DFT results

r²SCAN predicts that the O_S-P_S associate in 2H-molybdenum(IV) sulfide (P6₃/mmc) (2H polytype, at the measured lattice, charge -1, atom: Mo with 1 O at 2.06 Å, 4 S at 2.39 to 2.42 Å and 1 P at 2.44 Å, 2.1 Å from the defect) has a ground-state Bader charge of Mo of 1.29 e and a shift in the QTAIM atomic charge of Mo from its value in the defect-free crystal of 0.03 e. r2SCAN on r2SCAN+rVV10 geometries predicts that a surface Mo atom (bonded to 10 Mo, and to Cl and Si of the adsorbate; 0.2 Å above the adsorbate-free surface's top heavy atom; one of 2 alike) beside reacted SiCl4 (split into ClSi (on Mo) and 3 × Cl (on Mo)) on clean (110) surface of molybdenum (adsorbate coverage of 0.89 per nm²) (remark: other products may be lower) has a ground-state Bader charge of Mo of 0.25 e and a final-state Bader charge of Mo, including the core-hole charge of -0.19 e.